Q: What does DFT-r2SCAN give for Co2Ni5Pt5 [C2/m, No. 12]?
A: The DOS at E_F with SOC is 0.88 per eV per atom and the binding energy per atom relative to free atoms (SOC included) is 4.92 eV per atom.

Q: What does r2SCAN+rVV10 give for Tl2PaU2S6 [C2/m]?
A: The electron effective mass along the a axis is 1.5 m0 and the electron effective mass along the b axis is 1.6 m0.

Q: What does DFT-r2SCAN give for CaYPd2Al4 [Amm2]?
A: The elastic tensor component C44 is 36.8 GPa, the elastic tensor component C55 is 43.0 GPa and the elastic tensor component C66 is 79.0 GPa.

Task: estimate the DFT-r2SCAN result for FeCo2Pt5 [Pbam, No. 55].
Answer: average QTAIM charge of Fe 0.89 e, average QTAIM charge of Co 0.65 e and average QTAIM charge of Pt -0.44 e